orthorhombic NbRu4Al3 [Cmmm]; PET-MAD-S 1.6 (machine-learned potential); lowest ω_opt(Γ) (< 0 if imaginary): 138.3 cm^-1
trigonal KIrTe2 [P-3m1]; Hartree-Fock+SOC; lowest ω_opt(Γ) (< 0 if imaginary): 83.89 cm^-1
monoclinic La4CuO7 [C2/m]; MACE-MPA-0 (machine-learned potential); lowest ω_opt(Γ) (< 0 if imaginary): 76.78 cm^-1
monoclinic C20H8N2S4 [P21], at 1.5 GPa; rVV10; lowest ω_opt(Γ) (< 0 if imaginary): 12.32 cm^-1
cubic NbV4Rh [F-43m]; PBEsol; lowest ω_opt(Γ) (< 0 if imaginary): 117.4 cm^-1
rhombohedral Sr4Se3 [R-3m]; PBEsol; lowest ω_opt(Γ) (< 0 if imaginary): 43.94 cm^-1
Au3AgIn3Sn2 [C2221]; SevenNet-0 (machine-learned potential); lowest ω_opt(Γ) (< 0 if imaginary): 14.00 cm^-1
monoclinic C6H4BClF3AsO2 [C2/c]; SevenNet-0+D3(BJ) (machine-learned potential); lowest ω_opt(Γ) (< 0 if imaginary): 28.73 cm^-1
monoclinic Sr3IrC3P2N [Pm]; SevenNet-l3i5 (machine-learned potential); lowest ω_opt(Γ) (< 0 if imaginary): 34.31 cm^-1
CuMo8 [I4/mmm]; PBEsol; lowest ω_opt(Γ) (< 0 if imaginary): 97.03 cm^-1
orthorhombic SrYAuS3 [Cmcm]; r2SCAN; lowest ω_opt(Γ) (< 0 if imaginary): -30.36 cm^-1
rhombohedral Ag3AuS2 [R32]; r2SCAN; lowest ω_opt(Γ) (< 0 if imaginary): 32.27 cm^-1